First-principles data

crystal & case & functional & remark & apparent activation energy relative to the gas-phase reactant [eV] \\
\hline
the reaction Cu(dmap)2* → Cu(dmap)* + dmap* on Al-terminated θ-CuAl2(001) precovered with 5.5 C2H5 per nm² & 1.83 nm² cell, dmap: 1-dimethylamino-2-propoxide & rev-vdW-DF2 & this method missed its lab check on clean surfaces' barriers; the surface itself rearranges; the layer rearranges into a higher form than its reference, and a lower one may exist; any barrier to entering the layer is left out & -0.43 \\